First-principles data

## Ta2Nb2Pt [Cm]
PBEsol results
DOS near EF (about ±0.4 eV): 0.804 states/eV per atom
arithmetic mean of the Voigt and Reuss shear moduli: 79.45 GPa
E_VRH: 212.7 GPa
highest phonon frequency at q = 0 for the cell used in the calculation: 238.9 cm^-1
E_mix (ref. Ta₄Pt and Nb₄Pt, both I4/m): -1.528 meV atom⁻¹
Voigt-Reuss-Hill Poisson ratio ν_VRH: 0.339